Computed values

Task: estimate the DFT-r2SCAN result for Ra2CaPaO6 (space group C2/m).
Answer: Pa 6d electron count per atom (filled states) 1.8, occupied Pa 6d band center relative to the Fermi level -2.63 eV, Pa 5f electron count per atom (filled states) 1.6, occupied Pa 5f band center relative to the Fermi level -1.48 eV, O 2p electron count per atom (filled states) 4.9 and occupied O 2p band center relative to the Fermi level -1.59 eV

Task: estimate the DFT-r2SCAN result for GaTi₆Sb (space group Pm3̄).
Answer: Ti 3d electron count per atom (filled states) 3.0, occupied Ti 3d band center relative to the Fermi level -1.28 eV, Ga 4s electron count per atom (filled states) 1.2, occupied Ga 4s band center relative to the Fermi level -6.93 eV, Ga 4p electron count per atom (filled states) 2.9 and occupied Ga 4p band center relative to the Fermi level -2.36 eV

Q: What does DFT-r2SCAN give for InZr₄N₂ (space group Cmcm)?
A: The N 2p electron count per atom (filled states) is 4.1 and the occupied N 2p band center relative to the Fermi level is -4.87 eV.

Task: estimate the DFT-r2SCAN result for InNi₂Nd₂ (space group P4/mbm).
Answer: In 5p electron count per atom (filled states) 2.2 and occupied In 5p band center relative to the Fermi level -2.04 eV

Q: What does DFT-r2SCAN give for antiperovskite InTi₃C?
A: The C 2p electron count per atom (filled states) is 3.4 and the occupied C 2p band center relative to the Fermi level is -3.81 eV.

Task: estimate the DFT-r2SCAN result for BiAlAu₂ (space group R3̄m).
Answer: Bi 6p electron count per atom (filled states) 3.1 and occupied Bi 6p band center relative to the Fermi level -3.13 eV

Task: estimate the DFT-r2SCAN result for FeZr₂Ge (space group P2₁/m).
Answer: Zr 4d electron count per atom (filled states) 3.1, occupied Zr 4d band center relative to the Fermi level -1.87 eV, Fe 3d electron count per atom (filled states) 6.7, occupied Fe 3d band center relative to the Fermi level -2.26 eV, Ge 4s electron count per atom (filled states) 1.4 and occupied Ge 4s band center relative to the Fermi level -9.11 eV

Task: estimate the DFT-r2SCAN result for TaMn2FeC (space group P4/mmm).
Answer: Ta 5d electron count per atom (filled states) 3.9, occupied Ta 5d band center relative to the Fermi level -2.64 eV, Mn 3d electron count per atom (filled states) 5.8, occupied Mn 3d band center relative to the Fermi level -2.17 eV, Fe 3d electron count per atom (filled states) 6.7 and occupied Fe 3d band center relative to the Fermi level -2.57 eV

Task: estimate the DFT-r2SCAN result for Pt₅Ba₂B₄ (space group C2/m).
Answer: Ba 5p electron count per atom (filled states) 6.0, occupied Ba 5p band center relative to the Fermi level -13.38 eV, Pt 5d electron count per atom (filled states) 8.9, occupied Pt 5d band center relative to the Fermi level -3.57 eV, B 2p electron count per atom (filled states) 2.7 and occupied B 2p band center relative to the Fermi level -4.74 eV

Q: What does DFT-r2SCAN give for Y2AgSi2 (space group P4/mbm)?
A: The Y 4d electron count per atom (filled states) is 2.2, the occupied Y 4d band center relative to the Fermi level is -2.17 eV, the Ag 4d electron count per atom (filled states) is 9.7, the occupied Ag 4d band center relative to the Fermi level is -4.99 eV, the Si 3p electron count per atom (filled states) is 3.1 and the occupied Si 3p band center relative to the Fermi level is -2.71 eV.

Q: What does DFT-r2SCAN give for InMnV₆ (space group Pm3̄)?
A: The In 5p electron count per atom (filled states) is 2.8 and the occupied In 5p band center relative to the Fermi level is -3.03 eV.

Q: What does DFT-r2SCAN give for Al₃TiSc₁₂ (space group P4/mmm)?
A: The Sc 3d electron count per atom (filled states) is 1.9, the occupied Sc 3d band center relative to the Fermi level is -1.02 eV, the Ti 3d electron count per atom (filled states) is 2.8, the occupied Ti 3d band center relative to the Fermi level is -0.78 eV, the Al 3p electron count per atom (filled states) is 2.8 and the occupied Al 3p band center relative to the Fermi level is -1.82 eV.

Task: estimate the DFT-r2SCAN result for Mo₂KSbO₈ (space group P1̄).
Answer: K 3p electron count per atom (filled states) 6.0, occupied K 3p band centre relative to the VBM -11.55 eV, Mo 4d electron count per atom (filled states) 3.4, occupied Mo 4d band centre relative to the VBM -4.47 eV, Sb 5s electron count per atom (filled states) 1.6 and occupied Sb 5s band centre relative to the VBM -5.76 eV

Q: What does DFT-r2SCAN give for Sn₃Sc₁₀Sb₃ (space group P6̄2m)?
A: The Sb 5s electron count per atom (filled states) is 1.5, the occupied Sb 5s band center relative to the Fermi level is -10.23 eV, the Sb 5p electron count per atom (filled states) is 3.9 and the occupied Sb 5p band center relative to the Fermi level is -3.47 eV.

Task: estimate the r²SCAN+rVV10 result for SrCa8As6 (space group R-3).
Answer: As 4s electron count per atom (filled states) 1.8, occupied As 4s band centre relative to the VBM -9.28 eV, As 4p electron count per atom (filled states) 5.0 and occupied As 4p band centre relative to the VBM -1.17 eV

Q: What does DFT-r2SCAN give for V₆SiC₄ (space group Cmcm)?
A: The V 3d electron count per atom (filled states) is 3.9, the occupied V 3d band center relative to the Fermi level is -3.12 eV, the Si 3p electron count per atom (filled states) is 3.0, the occupied Si 3p band center relative to the Fermi level is -3.95 eV, the C 2p electron count per atom (filled states) is 3.3 and the occupied C 2p band center relative to the Fermi level is -4.65 eV.